{"formula": "tetragonal Rb4CrSe4", "sg": "#137", "xc": "r²SCAN+rVV10", "remark": "the magnetic order is undecided", "largest atomic moment [μB]": 2.04, "magnetisation [T]": 0.07, "lead of parallel spins over the best other order [meV per magnetic atom]": 1}
{"formula": "rhombohedral silver indium sulfide", "sg": "#166", "xc": "DFT-r2SCAN", "bulk modulus [GPa]": 77, "experiment": "AgInS2 (chalcopyrite, I-42d): bulk modulus 54.1 GPa"}
{"formula": "hexagonal Y4Ni17Ru3", "sg": "#189", "xc": "DFT-r2SCAN", "volume [Å³/atom]": 13.7}
{"formula": "tetragonal Fe7Au", "sg": "#123", "xc": "DFT-r2SCAN", "net magnetic moment [μB/atom]": 0.00}
{"formula": "orthorhombic TiO(SeO3)", "sg": "#62", "case": "element: O", "xc": "r²SCAN, initial state alone", "mean initial-state estimate of the O 1s binding energy [eV]": 527.40, "range of the initial-state estimates of O 1s over the sites [eV]": 0.52}
{"formula": "trigonal bismuth telluride", "sg": "#165", "xc": "r²SCAN+D4", "formation energy [eV/atom]": -0.26, "experiment": "Bi2Te3 (R-3m): formation enthalpy -0.16 eV/atom (298 K)"}
{"formula": "trigonal PbLaBiO6", "sg": "#149", "xc": "DFT-r2SCAN", "calculated band gap [eV]": 2.11}
{"formula": "orthorhombic Cr7C5", "sg": "#62", "xc": "DFT-PBEsol", "formation energy [eV/atom]": -0.17}
{"formula": "rhombohedral Rb(HNO3)3(NO3)", "sg": "#146", "xc": "r²SCAN+rVV10", "formation energy [eV/atom]": -0.64}
{"formula": "trigonal EuAl35ON35", "sg": "#156", "xc": "PBE0", "volume [Å³/atom]": 10.6}
{"formula": "orthorhombic Ca7CuZn8O16", "sg": "#31", "xc": "r²SCANh", "remark": "the magnetic order is undecided", "largest atomic moment [μB]": 0.66, "magnetisation [T]": 0.03, "lead of parallel spins over the best other order [meV per magnetic atom]": 2}
{"formula": "monoclinic HfZr2O6", "sg": "#14", "xc": "DFT-r2SCAN", "shear modulus [GPa]": 95, "Young's modulus [GPa]": 246}